Ge2STe [Cm] (+1% biaxial strain in the (100) plane) was studied in SevenNet-l3i5 (machine-learned potential) (remark: doubtful: it relaxed to a cell whose proportions differ from the given one's by over 8%), where its total energy per atom referenced to zero strain equals 0.993 meV atom⁻¹ and its avg. in-plane stress (+ = tension) equals 0.647 GPa.
L12 Mn3Ge [Pm-3m] (+1.2% uniaxial strain along [001]) was studied in SCAN+rVV10 (remark: doubtful), where its total energy per atom referenced to zero strain equals -14.47 meV atom⁻¹ and its uniaxial stress (+ tensile, − compressive) equals 3.348 GPa.
Within PET-MAD-S 1.6 (machine-learned potential), RbRaF6 [Pm-3] (+2% uniaxial strain along [001], other dimensions held) is found to have a total energy per atom referenced to zero strain of 0.681 meV atom⁻¹ and a uniaxial stress (+ tensile, − compressive) of 0.743 GPa.
Within LDA, In3GaP2As2 [Amm2] (+2.25% shear strain between [100] and [010]) is found to have a total energy per atom referenced to zero strain of 0.891 meV atom⁻¹ and a shear stress component of 0.505 GPa.
Zn5Se3STe [Cm] (+2% biaxial strain in the (001) plane) was studied in Stillinger-Weber (force field), where its total energy per atom referenced to zero strain equals 6.626 meV atom⁻¹ and its avg. in-plane stress (+ = tension) equals 2.230 GPa.
K2YO6I [Fm-3m] (+2% biaxial strain in the (001) plane) was studied in r²SCAN, where its total energy per atom referenced to zero strain equals 9.916 meV atom⁻¹ and its avg. in-plane stress (+ = tension) equals 5.404 GPa.
ordered Ge0.125Si0.875 [Pmm2] (+3% uniaxial strain along [001]) was studied in MACE-MPA-0 (machine-learned potential), where its total energy per atom referenced to zero strain equals 5.057 meV atom⁻¹ and its uniaxial stress (+ tensile, − compressive) equals 2.721 GPa.
Within PBEsol+D3(BJ), Ga2BAs3 [I-4m2] (+3% biaxial strain in the (001) plane, other dimensions held) is found to have a total energy per atom referenced to zero strain of 20.16 meV atom⁻¹ and an avg. in-plane stress (+ = tension) of 5.313 GPa.
CaGe2O5 [P-1] (+2% biaxial strain in the (100) plane) was studied in r²SCAN (remark: doubtful: two programs disagree under PBEsol), where its total energy per atom referenced to zero strain equals 8.433 meV atom⁻¹.
wurtzite CdS [P63mc] (+1% uniaxial strain along [0001]) was studied in MACE-MPA-0 (machine-learned potential), where its total energy per atom referenced to zero strain equals 0.544 meV atom⁻¹ and its uniaxial stress (+ tensile, − compressive) equals 0.670 GPa.
Within HSE, Ba6Sr2MgCa3 [Imm2] (+1.5% uniaxial strain along [100]) is found to have a total energy per atom referenced to zero strain of 0.499 meV atom⁻¹ and a uniaxial stress (+ tensile, − compressive) of 0.190 GPa.
InScAl3N5 [R3m] (+1.2% uniaxial strain along [0001]) was studied in MACE-MPA-0 (machine-learned potential), where its total energy per atom referenced to zero strain equals 1.509 meV atom⁻¹ and its uniaxial stress (+ tensile, − compressive) equals 3.236 GPa.
Within PET-OMat-S (machine-learned potential), LaCoNiP2 [I-4m2] (-1% biaxial strain in the (001) plane) is found to have a total energy per atom referenced to zero strain of 1.374 meV atom⁻¹ and an avg. in-plane stress (+ = tension) of -1.370 GPa.
Within PET-MAD-S 1.6 (machine-learned potential), stannite Cu2ZnGeSe4 [I-42m] (-3.6% uniaxial strain along [100]) is found to have a total energy per atom referenced to zero strain of 3.942 meV atom⁻¹ and a uniaxial stress (+ tensile, − compressive) of -1.526 GPa.
TlPF6 [R-3m] (-0.8% biaxial strain in the (0001) plane) was studied in PET-OMat-S (machine-learned potential), where its total energy per atom referenced to zero strain equals 0.181 meV atom⁻¹ and its avg. in-plane stress (+ = tension) equals -0.239 GPa.
kesterite MgCu2SnSe4 (+3% shear strain between [110] and [001]) was studied in optB88-vdW, where its total energy per atom referenced to zero strain equals 1.152 meV atom⁻¹ and its shear stress component equals 0.824 GPa.